Simulation summary

At the rVV10 level, HfPtSSe3 in Pm shows a Hill-averaged shear modulus G_H of 21.50 GPa, an isotropic Young's modulus in the Voigt–Reuss–Hill (VRH) scheme of 54.67 GPa and a Voigt-Reuss-Hill Poisson ratio ν_VRH of 0.271.
According to MACE-MPA-0+D3(BJ) (machine-learned potential), ZrSn2S2Se4 in P3m1 (uniaxial strain ∥ [0001]: -1.2%) has a min. optical phonon freq. at Γ (imag. as negative) of 18.97 cm^-1.
At the OFR2 level, BaLuCu2Ge2 in P-3m1 shows a DOS near E_F (about ±0.2 eV) of 0.421 states/eV per atom.
According to PET-OMAD-S+D3(BJ) (machine-learned potential), MgCd3Te4 in P-4m2 has an average volume per atom of 33 A^3/atom.
According to MACE-MPA-0 (machine-learned potential), Ag10PtAu in Fmmm ((100) biaxial strain, ε = +3%) has an E(ε) − E(0) of 14.66 meV/atom and a mean in-plane stress (negative in compression) of 4.248 GPa.
According to SevenNet-l3i5 (machine-learned potential), NbAu4 in C2/m has a Θ_D (elastic) of 125.7 K.
According to DFT (r2SCAN), Ba2CdO3 in Immm has an average volume per atom of 18 A^3/atom.
At the DFT (r2SCAN) level, BeCdGeO4 in I-4 shows a heat of formation of -2.0 eV/atom.
According to hybrid DFT (HSE06), WTiSiGe3 in C2 has a DOS near E_F (about ±0.2 eV) of 0.230 states/eV per atom.
At the DFT (r2SCAN) level, NaLi2MoF6 in R-3 (uniaxial strain ∥ [0001]: +1.5%) shows a min. optical phonon freq. at Γ (imag. as negative) of 113.6 cm^-1.
At the WC level, HfCu6Ga in P4/mmm shows a DOS near E_F (about ±0.2 eV) of 0.519 states/eV per atom.
According to DFT (r2SCAN), Cs4BeAs2 in R-3m has a min. optical phonon freq. at Γ (imag. as negative) of 31.79 cm^-1, an average high-frequency dielectric constant of 4.564 and an orientationally averaged refractive index in the long-wavelength limit of 2.136.
According to DFT (PBEsol), CsCl-type iron monoaluminide has a magnetic moment per atom of 0.4 μB/atom.
According to hybrid DFT (HSE06), ScPtAu in I4mm has a DOS near E_F (about ±0.2 eV) of 0.413 states/eV per atom and a ⟨v_F⟩ of 5.860 10⁵ m/s.
According to hybrid DFT (HSE06), CaMgSeS in Amm2 (-1.2% uniaxial strain along [010]) has a min. optical phonon freq. at Γ (imag. as negative) of -120.6 cm^-1.
According to r²SCAN+rVV10, BaIrAsO6 in P312 has a m_h* (harmonic average over directions) of 1.696 m_0 and a largest on-site spin moment of 0.951 μ_B.